First-principles data

BC2Hg2 (I4/mmm) | PBEsol (remark: without LO-TO splitting) | highest Γ-point phonon frequency 1422 1/cm
RbCu3SSe (P3m1) | PBEsol (remark: without LO-TO splitting) | highest Γ-point phonon frequency 414 1/cm
Ca2GaZn (Fm-3m) | PBEsol (remark: without LO-TO splitting) | highest Γ-point phonon frequency 195 1/cm
Mg4S2SeTe (Cm) | PBEsol (remark: without LO-TO splitting) | highest Γ-point phonon frequency 335 1/cm